First-principles data

## SrPtZn [P-6m2]
DFT-PBEsol results
C33: 67.77 GPa
C44: 27.22 GPa
directionally averaged bare plasma frequency: 4.833 eV
in-plane Drude plasma frequency: 5.323 eV
c-axis Drude plasma frequency: 3.660 eV
directionally averaged resistivity–mean free path product: 16.94 10⁻¹⁶ Ω m²

## ScAl2N3 [I-4m2]
DFT-PBEsol results
C33: 244.5 GPa
C44: 77.77 GPa
VRH Poisson's ratio: 0.329
longitudinal wave speed cL in a polycrystal: 9.020 km/s
transverse wave speed cT in a polycrystalline solid: 4.552 km/s
Debye characteristic temperature from elastic data: 669.9 K

## SrIrNiB2 [I-4m2, No. 119]
DFT-PBEsol results
C33: 132.4 GPa
C44: 55.02 GPa
VRH Poisson's ratio: 0.206
longitudinal wave speed cL in a polycrystal: 4.896 km/s
transverse wave speed cT in a polycrystalline solid: 2.980 km/s
Debye characteristic temperature from elastic data: 401.7 K

## Mg2Y3Zn [P-3m1]
DFT-HSE06 results
C33: 111.7 GPa
C44: 28.16 GPa
VRH Poisson's ratio: 0.222
longitudinal wave speed cL in a polycrystal: 4.764 km/s
transverse wave speed cT in a polycrystalline solid: 2.848 km/s
Debye characteristic temperature from elastic data: 316.2 K

## Mg2TiCu [I4/mmm]
DFT-PBEsol results
C33: 93.67 GPa
C44: 65.27 GPa
VRH Poisson's ratio: 0.246
longitudinal wave speed cL in a polycrystal: 5.776 km/s
transverse wave speed cT in a polycrystalline solid: 3.350 km/s
Debye characteristic temperature from elastic data: 428.7 K

## BAl2PAs2 [I-4m2, No. 119]
DFT (LDA) results
C33: 175.2 GPa
C44: 66.75 GPa
VRH Poisson's ratio: 0.258
Vickers hardness (empirical model): 8.435 GPa
longitudinal wave speed cL in a polycrystal: 6.814 km/s
transverse wave speed cT in a polycrystalline solid: 3.894 km/s

## RbCsPtF6 [P312, No. 149]
DFT-PBEsol results
C33: 11.52 GPa
C44: 2.80 GPa
VRH Poisson's ratio: 0.379
longitudinal wave speed cL in a polycrystal: 2.005 km/s
transverse wave speed cT in a polycrystalline solid: 0.885 km/s
Debye characteristic temperature from elastic data: 105.6 K

## V3Se2 [I4/mmm]
rVV10 results
C33: 68.01 GPa
C44: 8.92 GPa
VRH Poisson's ratio: 0.288

## InGa2Al2N5 [I-4m2]
DFT-PBEsol results
C33: 246.4 GPa
C44: 129.8 GPa
VRH Poisson's ratio: 0.280
Vickers hardness (empirical model): 14.06 GPa
longitudinal wave speed cL in a polycrystal: 7.549 km/s
transverse wave speed cT in a polycrystalline solid: 4.172 km/s

## Ti2SSeTe2 [P3m1]
rVV10 results
C33: 41.64 GPa
C44: 10.79 GPa
VRH Poisson's ratio: 0.270

## RbGeAs [P3m1, No. 156]
DFT-PBEsol results
C33: 48.62 GPa
C44: 20.16 GPa
VRH Poisson's ratio: 0.259
longitudinal wave speed cL in a polycrystal: 3.603 km/s
transverse wave speed cT in a polycrystalline solid: 2.055 km/s
Debye characteristic temperature from elastic data: 222.8 K

## NbMoGe2 [P3m1, No. 156]
DFT-PBEsol results
C33: 294.8 GPa
C44: 152.8 GPa
VRH Poisson's ratio: 0.377